{"formula": "gallium dangling bond bonded to three N with Ge substituted for the gallium atom, near the interface of SiO2 on the polar faces of Al0.25Ga0.75N", "case": "in Al0.25Ga0.75N, 0.5 Å from the metal-polar Al0.25Ga0.75N(0001)/SiO2 interface (no. 1)", "xc": "HSE06 hybrid DFT", "remark": "one site in one model", "spin-only total magnetic moment of the supercell, charge state +1 [μ_B]": 1, "nearest-neighbour distance of the Ge atom (Ge–N), q = +1 [Å]": 1.919, "intrinsic atomic orbital (IAO) partial charge of Ge in charge state +1 [e]": 1.02, "largest Hirshfeld-projected spin on any one atom, an Ge atom, charge state +1 [μ_B]": 0.49}
{"formula": "Ga-vacancy defect near the interface of a pseudomorphically strained Al0.25Ga0.75N epilayer on GaN(0001)", "case": "interface 2: N-polar GaN(000-1) in contact with Al0.25Ga0.75N, site 6.1 Å into Al0.25Ga0.75N with 4 N neighbours", "xc": "HSE06 hybrid DFT", "remark": "one site in one model", "spin-only total magnetic moment of the supercell, charge state -1 [μ_B]": 2, "shortest N–N internuclear distance across the vacancy with defect charge q = -1 [Å]": 3.47, "largest Hirshfeld-projected spin on any one atom, an N atom, charge state -1 [μ_B]": 0.73}
{"formula": "near-interface In_Si in an a-SiO2/a-InGaZnO4 stack", "case": "5.5 Å from interface 1 in a-SiO2, coordinated by 4 O", "xc": "HSE06 hybrid DFT", "remark": "one site in one model", "spin-only total magnetic moment of the supercell, charge state 0 [μ_B]": 1, "nearest-neighbour distance of the In atom (In–O), q = 0 [Å]": 1.935, "intrinsic atomic orbital (IAO) partial charge of In in charge state 0 [e]": 1.40, "largest Hirshfeld-projected spin on any one atom, an O atom, charge state 0 [μ_B]": 0.63}
{"formula": "interstitial C near the interface of nitrided SiO2 on the polar faces of 4H-SiC", "case": "0.6 Å into the amorphous SiO2 from interface 2, the C face, (000-1), of 4H-SiC against nitrided SiO2, bonded to 1 C + 1 O at charge +2, bonded to 1 C + 1 O + 1 Si at charge -2", "xc": "HSE06 hybrid DFT", "remark": "one site in one model; the defect moves or rebonds away from this site", "spin-only total magnetic moment of the supercell, charge state -1 [μ_B]": 1, "nearest-neighbour distance of the C atom (C–O), q = -1 [Å]": 1.359, "intrinsic atomic orbital (IAO) partial charge of C in charge state -1 [e]": -0.21, "largest Hirshfeld-projected spin on any one atom, an C atom, charge state -1 [μ_B]": 0.50}
{"formula": "O dangling bond (backed by one Al) with added H near the interface of amorphous Al2O3 on monolayer MoS2", "case": "z = 0.3 Å into amorphous Al2O3, with z = 0 at interface 2", "xc": "HSE06+D3(BJ)", "remark": "one site in one model", "spin-only total magnetic moment of the supercell, charge state 0 [μ_B]": 0.00}
{"formula": "V_O with added S near the a-HfO2/a-InGaZn4O7 interface", "case": "z = 0.6 Å into amorphous InGaZn4O7, with z = 0 at interface 1", "xc": "HSE06 hybrid DFT", "remark": "one site in one model; the passivant doesn't stay bonded at the defect", "spin-only total magnetic moment of the supercell, charge state +6 [μ_B]": 0.00, "nearest-neighbour distance of the S atom (S–O), q = +6 [Å]": 1.533, "intrinsic atomic orbital (IAO) partial charge of S in charge state +6 [e]": 1.63}
{"formula": "a Si vacancy near the interface of HfO2 on Si(001)", "case": "0.3 Å into the Si from interface 2, the lower (001) face of Si against HfO2, at a site bonded to 2 O + 2 Si", "xc": "HSE06 hybrid DFT", "remark": "one site in one model", "spin-only total magnetic moment of the supercell, charge state +2 [μ_B]": 0.00, "d_min(O-Si) across the vacancy, q = +2 [Å]": 1.62}
{"formula": "vacancy on the Ga site near the interface of Si3N4 on both polar surfaces of Al0.25Ga0.75N", "case": "5.8 Å from interface 1 toward the Al0.25Ga0.75N bulk, metal-polar (0001) Al0.25Ga0.75N/Si3N4 boundary, bonds to 4 N", "xc": "HSE06 hybrid DFT", "remark": "one site in one model", "spin-only total magnetic moment of the supercell, charge state -2 [μ_B]": 1, "shortest N–N internuclear distance across the vacancy with defect charge q = -2 [Å]": 3.44, "largest Hirshfeld-projected spin on any one atom, an N atom, charge state -2 [μ_B]": 0.75}
{"formula": "V_O–H complex near the SiO2/GaN(1-100) interface", "case": "z = 0.7 Å into amorphous SiO2, with z = 0 at interface 1", "xc": "HSE06 hybrid DFT", "remark": "one site in one model; the passivant doesn't stay bonded at the defect; its depth differs with its charge", "spin-only total magnetic moment of the supercell, charge state +2 [μ_B]": 1, "nearest-neighbour distance of the H atom (H–O), q = +2 [Å]": 1.014, "intrinsic atomic orbital (IAO) partial charge of H in charge state +2 [e]": 0.41, "largest Hirshfeld-projected spin on any one atom, an Ga atom, charge state +2 [μ_B]": 0.50}
{"formula": "an O vacancy near the interface of HfO2 on GaN(0001)", "case": "1.5 Å into the amorphous HfO2 from interface 2, the N face, (000-1), of GaN against HfO2, at a site bonded to 3 Hf", "xc": "HSE06 hybrid DFT", "remark": "one site in one model", "spin-only total magnetic moment of the supercell, charge state +1 [μ_B]": 1, "shortest Hf–Hf internuclear distance across the vacancy with defect charge q = +1 [Å]": 3.08, "largest Hirshfeld-projected spin on any one atom, an Hf atom, charge state +1 [μ_B]": 0.26}
{"formula": "near-interface V_Ge for HfO2/SiO2 on Si0.75Ge0.25(001) with the in-plane lattice constant of Si", "case": "7.3 Å deep in Si0.75Ge0.25, measured from interface 4 (lower (001) face of Si0.75Ge0.25 against SiO2), 1 Ge + 3 Si neighbours", "xc": "HSE06 hybrid DFT", "remark": "one site in one model; the defect moves or rebonds away from this site", "spin-only total magnetic moment of the supercell, charge state -2 [μ_B]": 0.00, "shortest Si–Si internuclear distance across the vacancy with defect charge q = -2 [Å]": 2.50}
{"formula": "O vacancy decorated with NH near the interface of amorphous HfO2 on amorphous In2O3", "case": "z = 5.4 Å into amorphous HfO2, with z = 0 at interface 1", "xc": "HSE06 hybrid DFT", "remark": "one site in one model; the passivant doesn't stay bonded at the defect; its depth differs with its charge", "spin-only total magnetic moment of the supercell, charge state +6 [μ_B]": 0.00}